DFT results

According to HSE06-D3(BJ)//r2SCAN+rVV10, the reaction N-GaMe2* + H → N-GaMe* + CH4 (ligand's removal by a hydrogen atom; following N-H* + GaMe3 → N-GaMe2* + CH4; the grafted Ga is bonded to one N and one NH2 of the surface) on GaN(10-10) with adsorbed NH2 (one per top Ga) and H (one per top N) (0.99 nm² simulation cell) (remark: not checked against measurements; a higher saddle may lie on the way; a lower path may exist; the saddle covers only part of the step; the saddle may be that of another motion) has a transition-state energy relative to the adsorbed state of 0.85 eV, a transition-state energy relative to the separated reactants of 1.17 eV and an overall reaction barrier, maximum energy rise from any state to a subsequent state, including product desorption of 1.17 eV.
At the rev-vdW-DF2//r2SCAN+rVV10 level, the reaction [C4H7O2]* + Mo(CO)6 → [C4H7O2]Mo(CO)5* + CO at a full inhibitor layer of butanoic acid (bound by nPrCOOH + OH* → C4H7O2* + H2O; 3.4 per nm²) on a-SiO2 (4.1 OH/nm²) (1.45 nm² periodic slab model) (remark: not checked against measurements; one patch of a glass that a learned potential made; the slab has a lower form) shows an energy change of reaction from isolated reactants to adsorbed products of 0.44 eV.
According to r2SCAN on r2SCAN+rVV10 geometries, a surface Mo atom (bonded to H and 10 Mo, and to Cl of the adsorbate; level with the adsorbate-free surface's top heavy atom) beside reacted HfCp2Cl2 (split into C10H9ClHf (on Mo), H (on Mo) and Cl (on Mo)) on pristine Mo(110) (surface concentration Γ = 0.89 nm⁻²) (remark: other products may be lower) has a net Bader charge of the molybdenum atom in the ground state of 0.23 e and a Q_Bader of Mo (final state, incl. core-hole charge) of -0.21 e.
At the r2SCAN+rVV10 level, the reaction O-H* + MoCl5 → O-MoCl4* + HCl at a full inhibitor layer of (dimethylamino)trimethylsilane (bound by SiMe3(NMe2) + H* → SiC3H9* + C2H7N; 2.5 per nm²) on a-HfO2 (6.7 OH/nm²) (1.19 nm² periodic slab model) (remark: not checked against measurements; a product has no bond to the surface, and might desorb; a surface atom is drawn up, over an unknown barrier; one patch of a glass that a learned potential made; the separated products may be too high) shows an energy of the separated products relative to the separated reactants of -0.97 eV.
According to DFT-r2SCAN, O vacancy near the amorphous SiO2/amorphous InGaZnO4 interface (6.4 Å into the amorphous InGaZnO4 from interface 1, total charge 0, reaction: the O vacancy + H2 → 2 H on its cations) (remark: one path at one site in one model; may include a change elsewhere in the stack; the reactants have a lower arrangement; not checked against measurements) has an EIS − E(site⁰) − E(H2, gas) of 1.33 eV.
According to LAK on r2SCAN geometries, an O atom (bonded to 3 In and 1 Zn; 2.64 Å from the defect) at interstitial H (charge -1; as H on metal; nearest metals In at 1.8 Å, Zn at 2.1 Å, In at 2.8 Å, Ga at 3.1 Å and Zn at 3.3 Å) in a-InGaZnO4 (cooling rate 270 K/ps) (remark: such values missed their lab check; a learned potential made the glass; usually not the lowest form at this charge; includes a lasting rearrangement of the glass) has a ¹⁷O QCC (C_Q) of -3.29 MHz.
According to PBEsol ΔSCF on HSE06 geometries, a Si atom (bonded to 4 O at 1.60 to 1.64 Å; 5.9 Å into the amorphous HfSiO4 from the interface) in a stack of HfSiO4 on (001) silicon (remark: atoms' shifts narrowly missed their lab check; one small model of the interface; the frozen core made Si's shifts 12% too large in test molecules; includes this model's interface dipole) has a ΔEB(Si 2p) referenced to the average line position inside the silicon of 3.10 eV, an initial-state Si 2p CLS (vs. Si interior average) of 1.10 eV and a final-state screening component of the Si 2p XPS shift from the mean line in the bulk-like region of the Si of 2.00 eV.
At the r2SCAN with HSE06 band edges level, Ta_Ga in CuAu-I GaAlAs2 (ordered alloy) shows a q_max (stable charge states) of 2 e and a lower limit of the stable charge states of 0.00 e.
At the PW6B95-D3(BJ)//ωB97X-D3(BJ) level, the pre-reactive complex in the gas-phase reaction of WCl5 with HOSiH2OSiH2OH to give W(OSiH2OSiH2OH)Cl4 and HCl (doublet; path: proton relay through the neighboring OH; second reactant: a molecular model of a pair of neighbouring silanols; surface modeled: silica) (remark: not checked against measurements; strong spin-orbit coupling is left out) shows a H − H(separated reactants) at 298 K of -83.1 kJ/mol.
According to r2SCAN+rVV10, the reaction SiH2Cl* → SiH* + HCl(g) (elimination from an adsorbed fragment; the group's Cl leaves with one of its own H atoms) at the two atoms of one dimer (Ge-SiH2Cl and Ge-H) on hydrogen-passivated (2×1) reconstruction of the silicon (001) surface, outside the reaction site (2.36 nm² simulation cell) has a ZPE(TS) − ZPE(initial state of the path) of -0.14 eV and a ZPE correction to the reaction energy, with separated products as the final state of -0.10 eV.
According to DFT-r2SCAN, wurtzite AlN with 16.7% Cr on the cation sublattice (zero pressure, one Al40Cr8N48 SQS) (remark: the same calculation in r2SCAN+rVV10 missed its lab check; the gap is narrow, which makes responses unsure) has an electromechanical coupling coefficient k_t² of 6.9 %.
According to HISS, Sn on Ga's site near the interface of amorphous HfO2 on amorphous InGaZnO4 (3.3 Å into the amorphous InGaZnO4 from interface 1, at a site bonded to 4 O) (remark: one site in one model; shallow levels aren't counted; includes a wider rearrangement of the stack) has a stable charge state across the a-InGaZnO4 band gap of 1 e.
According to r2SCAN ΔSCF on r2SCAN+rVV10 geometries, a Hf atom (in Br3Hf; bonded to 3 Br, and to 2 N of the surface) of reacted HfBr4 (split into Br3Hf (on N) and Br (on Si)) on amorphous Si3N4 with NH2 and NH surface densities of 4.3 and 4.3 nm⁻², respectively (surface concentration Γ = 0.86 nm⁻²) (remark: not checked against measurements; one small patch, and a learned potential made the glass; the surface is metastable, as it has a lower form; other products may be lower; less sure, as electrons probably drifted into a level that the hole pulls down; less sure for a transition metal in a compound) has a Hf 4f7/2 BE shift from Hf with 4 bonded Br neighbors in HfBr4 vapor of -2.89 eV and a final-state relaxation contribution to the Hf 4f7/2 chemical shift from hafnium bonded to 4 bromine atoms in the free HfBr4 molecule of -1.12 eV.
According to ωB97M-V//PBE0-D3(BJ), the gas-phase reaction CuCp(OH2) → CuCp + H2O (remark: this method missed its lab check) has an enthalpy of bond dissociation at 298 K of 77.7 kJ/mol, a Gibbs free energy of reaction at 298 K and 1 bar of 45 kJ/mol, a Gibbs free energy of reaction at 500 K and 1 bar of 20 kJ/mol and a Gibbs free energy of reaction at 700 K and 1 bar of -5 kJ/mol.
At the scalar-relativistic PBE0 level, a free pair of neutral aluminum and tantalum atoms (collision: head-on, energy: CM frame, electronic state: lowest found) (remark: not checked against measurements; lacks spin-orbit coupling, which matters here) shows a distance of closest approach at 1 eV of 1.945 Å, a distance of closest approach at 3 eV of 1.814 Å, a distance of closest approach at 10 eV of 1.571 Å, a distance of closest approach at 30 eV of 1.311 Å and a distance of closest approach at 100 eV of 1.031 Å.
At the r2SCAN-D4//ωB97X-D3(BJ) level, the gas-phase electron-impact dissociative ionization GeF2 + e⁻ → F⁺ + GeF + 2e⁻ (remark: not checked against measurements) shows a minimum energy thermochemically required for the reaction at 0 K of 23.17 eV.
According to RPA+rSE@PBEsol//r2SCAN+rVV10, SiCl4 adsorbed on the hydroxylated anatase TiO2 (001) surface (4.7 terminal OH nm⁻²) (non-dissociative adsorption, θ = 0.78 nm⁻²) (remark: not checked against measurements; probably bound too strongly, as single excitations are large; the real surface's reconstruction is left out) has a ΔE_ads (negative means binding) of -1.18 eV.
At the PBEsol on HSE06 geometries level, the N_i–O_i center in 4H-SiC (4H structure, spin-1/2 center with net charge 0 and roughly Cs symmetry) (remark: this charge is never the stable one) shows an integrated spin density summed over all C sites of 0.41 electrons, an integrated spin density summed over all N sites of 0.29 electrons, an integrated spin density summed over all O sites of 0.09 electrons and an integrated spin density summed over all Si sites of 0.21 electrons.
According to r2SCAN + T-matrix and Boltzmann transport, H_P in zinc-blende AlP (defect charge +2, H in a relaxed off-site position, scattering by free carriers excluded, 1e20 defects per cm³) (remark: this method missed its lab check on dopants that give free carriers; the defect's scattering is probably a little low) has an average inverse phonon lifetime due to defects at 1 THz of 0.48 ns⁻¹, an average inverse phonon lifetime due to defects at 1.5 THz of 2.7 ns⁻¹, an average inverse phonon lifetime due to defects at 2 THz of 11 ns⁻¹, an average inverse phonon lifetime due to defects at 3 THz of 95 ns⁻¹, an average inverse phonon lifetime due to defects at 4 THz of 140 ns⁻¹ and an average inverse phonon lifetime due to defects at 6 THz of 110 ns⁻¹.
At the DFT-r2SCAN level, an In atom (bonded to 5 O; 3.76 Å from the defect) at an O vacancy holding two H (charge 0; as two H on metals; the missing O was bonded to 1 In, 1 Ga and 2 Zn; nearest metals In at 1.9 Å, Ga at 2.0 Å, Zn at 2.1 Å, Zn at 2.2 Å and Zn at 3.6 Å) in In-Ga-Zn oxide (amorphous, 2:1:1 metal atomic ratio) (remark: such values missed their lab check, which had only other elements; a learned potential made the glass) shows a ¹¹⁵In NMR quadrupolar coupling parameter C_Q of 227 MHz and a quadrupole asymmetry parameter η of 0.76.
At the ωB97M-V//r2SCAN+rVV10 level, the etch step (*Si)2(*SiH)SiH + NH3(g) → (*Si)2SiH(NH2) + *SiH2 (NH3 breaking the Si-Si dimer bond) on Si(100)(2×1)-H, one H atop each dimer atom (in-plane supercell area: 1.18 nm2) (remark: not checked against measurements) shows an initial-state adsorption energy E_ads (negative values indicate binding) of -0.26 eV and a ΔE_rxn (separated reactants → product) of -0.46 eV.
According to PBEsol with a finer k-mesh on r2SCAN+rVV10 geometries, the Ir(111)/wz-ZnO(0001)/Ir(111) heterostructure under short-circuit conditions (ferroelectric: 8 cation layers, single domain, electrodes: FCC Ir strained to the ferroelectric, interfaces: abrupt) (remark: the same calculation in r2SCAN+rVV10 missed its lab check; carriers spilled into the film in r2SCAN+rVV10, so barriers and fields reflect a pinned band edge, not the interface; includes any change in the interface's bonding) has a Φn(P away from electrode) − Φn(P toward electrode) of -0.80 eV.
At the transition-state theory on r2SCAN+rVV10 level, the reaction C6H11O* + H2O → C6H12O + OH* at a full inhibitor layer of 3-hexyne (bound by hexyne + H* → C6H11*; 3.0 per nm²) on hydroxylated (-111) surface of monoclinic ZrO2, with 4.5 bridging OH groups per nm² (1.33 nm² slab cell, gas phase at 10 Pa) (remark: this method missed its lab check on layers' densities and losses; the top comes before the co-reactant splits) shows an Arrhenius activation energy of the reaction from the adsorbed state at 250 °C of 1.53 eV, a log10 of the prefactor of the reaction from the adsorbed state in s⁻¹ at 250 °C of 12.9, a decadic logarithm of the rate coefficient in s⁻¹ for reaction out of the adsorbed state at 250 °C of -1.8, a log10(k_rev/s⁻¹) at 250 °C of 6.4 and a log10 of the reaction probability per surface collision at 250 °C of -7.6.
At the transition-state theory on rev-vdW-DF2//r2SCAN+rVV10 (no better than guessing on published processes) level, the initial uptake of tricarbonyl(2,3-dimethylbutadiene)ruthenium after the inhibitor butanethiol (100 Pa; a full layer wherever it stays) on bare Cu(111) against SiOCH (modelled by methylated amorphous SiO2 with 2.8 Si-CH3 and 1.4 OH per nm²) (p_precursor = 10 Pa) (remark: this method missed its lab check on sticking probabilities; first steps on ideal surfaces, not a film's selectivity; one patch of a glass that a learned potential made; the limits are for a further step that takes 1 s or no time; the slab may have a lower form; this approach missed its lab check on selectivity; uptake on Cu(111) is rough; uptake on SiOCH may be too low) shows a lower bound on the base-10 logarithm of the uptake rate on Cu(111) relative to SiOCH at 250 °C of -38.0 and an orders of magnitude by which uptake on Cu(111) is faster than on SiOCH at 250 °C, upper limit of -35.5.